Computed values

| Compound | Case | Method | Remark | avg. cation Bader charge, cation plane no. 1 [e] | avg. cation Bader charge, cation plane no. 2 [e] | avg. cation Bader charge, cation plane no. 3 [e] | avg. cation Bader charge, cation plane no. 4 [e] | avg. cation Bader charge, cation plane no. 5 [e] | avg. cation Bader charge, cation plane no. 6 [e] |
|---|---|---|---|---|---|---|---|---|---|
| a shorted capacitor of wurtzite Al0.67Sc0.33N (0001) between Mo(110) electrodes | 8 cation planes thick, ordered alloy with zigzag chains of the rarer cation, bcc Mo strained to fit the film, abrupt single-domain model, polarized from bottom to top, with one N vacancy in the layer of cation plane 5 from the bottom, one per 83 Å², neutral cell, planes counted from the interface that the polarization points away from | r2SCAN+rVV10 | not checked against measurements | 2.18 | 2.23 | 2.23 | 2.22 | 2.07 | 2.22 |